{"compound": "gas-phase protolysis Pt(MeCp)(CH3)I2 + HI → Pt(MeCp)I3 + CH4", "method": "ωB97X-D3(BJ)", "length of the reacting Pt–C bond in the first reactant [Å]": 2.06, "Mayer bond order of the reacting Pt-C bond in the first reactant": 0.92, "Hirshfeld charge of Pt in the first reactant [e]": 0.41, "H–I interatomic distance for the bond undergoing reaction in the second reactant [Å]": 1.61, "Mayer bond order of the reacting H-I bond in the second reactant": 0.99}
{"compound": "gas-phase protolysis Pt(CH3)3Cp + PH3 → Pt(CH3)2(PH2)Cp + CH4", "method": "ωB97X-D3(BJ)", "length of the reacting Pt–C bond in the first reactant [Å]": 2.05, "Mayer bond order of the reacting Pt-C bond in the first reactant": 0.94, "Hirshfeld charge of Pt in the first reactant [e]": 0.49, "H–P interatomic distance for the bond undergoing reaction in the second reactant [Å]": 1.42, "Mayer bond order of the reacting H-P bond in the second reactant": 0.98}